{"formula": "intermetallic Pd₃Sn", "sg": "Fm3̄m", "case": "in the unit cell of Li₃Sn", "xc": "PBEsol+DMFT", "long-time d-shell moment in the paramagnet (maximum over sites) [μ_B]": 0.014, "maximum instantaneous local moment of a d shell [μ_B]": 0.676, "quasiparticle mass enhancement": 1.035}
{"formula": "CoCu8", "sg": "I4/mmm", "xc": "PBEsol+DMFT", "long-time d-shell moment in the paramagnet (maximum over sites) [μ_B]": 1.261, "maximum instantaneous local moment of a d shell [μ_B]": 1.682, "quasiparticle mass enhancement": 3.182}
{"formula": "intermetallic Mo₂Ir₃Co₃", "sg": "Pm", "case": "ε_[100] = +0.5%, uniaxial", "xc": "PBEsol+DMFT", "long-time d-shell moment in the paramagnet (maximum over sites) [μ_B]": 0.475, "maximum instantaneous local moment of a d shell [μ_B]": 1.768, "quasiparticle mass enhancement": 1.467}
{"formula": "vanadium digermanide (VGe₂)", "sg": "P6₂22", "xc": "PBEsol+DMFT", "long-time d-shell moment in the paramagnet (maximum over sites) [μ_B]": 0.298, "maximum instantaneous local moment of a d shell [μ_B]": 1.909, "quasiparticle mass enhancement": 1.299}
{"formula": "intermetallic Ta₂W₂Ru", "sg": "I4/mmm", "xc": "PBEsol+DMFT", "long-time d-shell moment in the paramagnet (maximum over sites) [μ_B]": 0.144, "maximum instantaneous local moment of a d shell [μ_B]": 1.510, "quasiparticle mass enhancement": 1.068}
{"formula": "Ba4Rh2AuZn", "sg": "P-6m2", "xc": "PBEsol+DMFT", "long-time d-shell moment in the paramagnet (maximum over sites) [μ_B]": 0.090, "maximum instantaneous local moment of a d shell [μ_B]": 1.000, "quasiparticle mass enhancement": 1.042}
{"formula": "intermetallic Fe₃Ir₈", "sg": "C2/m", "xc": "PBEsol+DMFT", "long-time d-shell moment in the paramagnet (maximum over sites) [μ_B]": 1.168, "maximum instantaneous local moment of a d shell [μ_B]": 2.147, "quasiparticle mass enhancement": 1.795}
{"formula": "AgMnF3", "sg": "Pm-3m", "xc": "PBEsol+DMFT", "long-time d-shell moment in the paramagnet (maximum over sites) [μ_B]": 4.890, "maximum instantaneous local moment of a d shell [μ_B]": 4.901}
{"formula": "Mn2Ir2Co2GaSi", "sg": "P-4m2", "case": "+1.5% biaxial strain in the (001) plane", "xc": "PBEsol+DMFT", "long-time d-shell moment in the paramagnet (maximum over sites) [μ_B]": 3.605, "maximum instantaneous local moment of a d shell [μ_B]": 3.759}
{"formula": "NbPdSi", "sg": "Pnma", "xc": "PBEsol+DMFT", "long-time d-shell moment in the paramagnet (maximum over sites) [μ_B]": 0.074, "maximum instantaneous local moment of a d shell [μ_B]": 1.743, "quasiparticle mass enhancement": 1.101}
{"formula": "intermetallic Rh₇Sn", "sg": "Fm3̄m", "xc": "PBEsol+DMFT", "long-time d-shell moment in the paramagnet (maximum over sites) [μ_B]": 0.153, "maximum instantaneous local moment of a d shell [μ_B]": 1.348, "quasiparticle mass enhancement": 1.217}
{"formula": "intermetallic MnCo₄Pt", "sg": "P2/m", "case": "+4.5% uniaxial deformation along [100], cell otherwise fixed", "xc": "PBEsol+DMFT", "long-time d-shell moment in the paramagnet (maximum over sites) [μ_B]": 3.428, "maximum instantaneous local moment of a d shell [μ_B]": 3.620}
{"formula": "intermetallic MoPd₄Ag", "sg": "Pmmm", "case": "-1.2% equibiaxial strain in (010)", "xc": "PBEsol+DMFT", "long-time d-shell moment in the paramagnet (maximum over sites) [μ_B]": 0.230, "maximum instantaneous local moment of a d shell [μ_B]": 1.849, "quasiparticle mass enhancement": 1.135}
{"formula": "intermetallic Mn₅Pt", "sg": "Cmmm", "case": "[001]–[100] shear strain: +3.38%", "xc": "PBEsol+DMFT", "long-time d-shell moment in the paramagnet (maximum over sites) [μ_B]": 1.984, "maximum instantaneous local moment of a d shell [μ_B]": 2.737, "quasiparticle mass enhancement": 3.176}
{"formula": "Ti₅Hf₃C₄S₂O₂", "sg": "Pm", "case": "in the unit cell of Hf₃Zr₅C₄S₂O₂", "xc": "PBEsol+DMFT", "long-time d-shell moment in the paramagnet (maximum over sites) [μ_B]": 0.139, "maximum instantaneous local moment of a d shell [μ_B]": 1.555, "quasiparticle mass enhancement": 1.190}
{"formula": "ordered Hf₀.₅Zr₀.₅Fe₂", "sg": "F4̄3m", "case": "in the unit cell of HfFe₄Pd", "xc": "PBEsol+DMFT", "long-time d-shell moment in the paramagnet (maximum over sites) [μ_B]": 0.757, "maximum instantaneous local moment of a d shell [μ_B]": 1.948, "quasiparticle mass enhancement": 1.904}